{"compound": "rock salt indium nitride(0 0 1)", "space_group": "Fm-3m", "system": "4.7 Å thick layer", "method": "DFT-PBEsol", "mean density of states in a window of roughly ±0.2 eV centred on EF [states/eV per atom]": 0.140}
{"compound": "Ti3VO8", "space_group": "Cmmm", "system": "neutral Ti vacancy (site 1 of 2), 24-atom cell, from the pure elements", "method": "DFT-PBEsol", "formation energy [eV]": 10.6}